Simulation summary

Within MACE-MPA-0 (machine-learned potential), tetragonal FeMn2Ni (P4/mmm, no. 123) is found to have a formation enthalpy of 0.03 eV/atom.
orthorhombic Pb2TiSnO6 (Pmm2, no. 25) was studied in MS2 (remark: doubtful: it includes the strain energy of another functional's geometry), where its formation enthalpy equals -2.03 eV/atom.
Within MACE-MPA-0 (machine-learned potential), orthorhombic K2PbSnIBr5 (Pmmm, no. 47) is found to have a formation enthalpy of -1.26 eV/atom.
tetragonal EuPt2Bi2 (P4/nmm, no. 129) was studied in PBE+U, where its formation enthalpy equals -0.54 eV/atom.
Within r2SCAN+rVV10, hexagonal NbReSe4 (P-6m2, no. 187) (remark: doubtful: it includes the strain energy of another functional's geometry) is found to have a formation enthalpy of -0.58 eV/atom.
Within rev-vdW-DF2, monoclinic SiTe3O (Cm, no. 8) is found to have a formation enthalpy of -0.07 eV/atom.
Within GGA-PBE, tetragonal ordered Ti0.2Zr0.8O2 (I4/mmm, no. 139) (remark: doubtful: it includes the strain energy of another functional's geometry) is found to have a formation enthalpy of -3.27 eV/atom.
A sheet of BiAsSeTe2 was studied in MACE-MPA-0 (machine-learned potential), where its formation enthalpy equals -0.17 eV/atom.
tetragonal CrTiCN (P4/mmm, no. 123) was studied in DFT-LDA (remark: not the ground state), where its formation enthalpy equals -0.85 eV/atom.
tetragonal Sm4V4Pd8C (P4/mmm, no. 123) was studied in GGA-PBE, where its formation enthalpy equals -0.20 eV/atom.
ZrMo3Si4 (Pmm2) was studied in GGA-PBEsol, where its formation enthalpy equals -0.34 eV/atom.
tetragonal AlHf2VO8 (I-4, no. 82) was studied in GGA-PBE, where its formation enthalpy equals -2.95 eV/atom.
Within PBE+U, triclinic Li5V6O12 (P-1, no. 2) is found to have a formation enthalpy of -2.48 eV/atom.
Within GGA-PBE, NbCu5 (P6322) is found to have a formation enthalpy of 0.16 eV/atom.
Within r2SCAN meta-GGA, fluorite-type silica is found to have a formation enthalpy of -1.67 eV/atom. In the lab, SiO2 (phase not stated) shows a formation enthalpy of -910.9 kJ/mol (298 K).
Within SevenNet-0 (machine-learned potential), tetragonal ordered Ba0.5Sr0.5PbO3 (P4/mmm, no. 123) is found to have a formation enthalpy of -1.69 eV/atom.
tetragonal SnBi2Te4 (I-4m2, no. 119) was studied in PET-MAD-S 1.6 (machine-learned potential), where its formation enthalpy equals -0.17 eV/atom. Measurements on SnBi2Te4 (R-3m) find a formation enthalpy of -170.5 kJ/mol (298 K, EMF).
Within DFT-LDA, monoclinic ordered CuSn0.5Ge0.5O2 (Cm, no. 8) (remark: doubtful: it relaxed to a cell whose proportions differ from the given one's by over 8%) is found to have a formation enthalpy of -0.95 eV/atom.
trigonal Ba2TiNbSe6 (P-3m1, no. 164) was studied in GGA-PBE, where its formation enthalpy equals -1.44 eV/atom.
orthorhombic SnMoO5 (Amm2, no. 38) was studied in GGA-PBEsol, where its formation enthalpy equals -1.68 eV/atom.
Within GGA-PBE, BaPd2P2 (I4/mmm) (started as C2/m) is found to have a formation enthalpy of -0.77 eV/atom.
monoclinic ordered Sb2S1.5Te1.5 (Cm, no. 8) was studied in PBE+D3, where its formation enthalpy equals -0.20 eV/atom.
tetragonal BaMoSb2 (I4/mmm, no. 139) was studied in GGA-PBE (remark: doubtful: it includes the strain energy of another functional's geometry), where its formation enthalpy equals -0.34 eV/atom.
rhombohedral ordered GaP0.2As0.4Sb0.4 (R3m, no. 160) was studied in GGA-PBEsol (remark: doubtful: it includes the strain energy of another functional's geometry), where its formation enthalpy equals -0.20 eV/atom.